Computed values

According to PBE0-D3(BJ)//ωB97X-D3(BJ), the gas-phase electron-impact dissociative ionization e + Al(CF3)Cl → Al(CF3)⁺ + Cl + 2e (remark: not checked against measurements) has a thermochemical threshold energy at 0 K of 12.02 eV.
According to optB88-vdW//r2SCAN+rVV10, (cyclopentadienyl)tris(dimethylamido)hafnium adsorbed on a full inhibitor layer of pyridine (bound by pyridine → pyridine*; 2.5 per nm²), less one molecule per cell, on bare Ru(0001) (1.57 nm² cell) (remark: not checked against measurements) has a molecular adsorption energy (negative if bound) of -1.67 eV.
At the r2SCAN on HSE06 geometries level, a Sn(Hf) center in monoclinic hafnium dioxide (charge -1, spin 1/2, about C1 symmetry, nucleus: Sn with 6 O at 2.06 to 2.37 Å, part of the defect and with the most spin) (remark: this charge is never the stable one; the isotropic part lacks core polarization) shows an isotropic ¹¹⁹Sn hyperfine coupling a of -26738 MHz and an axial ¹¹⁹Sn hyperfine coupling b (A∥ = a + 2b) of -69.4 MHz.
According to HSE06 ΔSCF on r2SCAN+rVV10 geometries, a surface In atom (bonded to 3 O, and to F of the adsorbate; 0.7 Å below the adsorbate-free surface's top heavy atom) beside reacted NF3 (split into NO (with O from the slab, on O), F (on In and Zn) and 2 × F (on Ga)) on bare non-crystalline InGaZnO4 (at a coverage of 0.86/nm²) (remark: its lab check passed, but had no case like this; one small patch, and a learned potential made the glass; its calibration, in a metal, may not carry over; other products may be lower) has a core-level In 3d5/2 binding energy (from the vacuum level of the adsorbate-free surface, calibrated to one measured line) of 451.40 eV.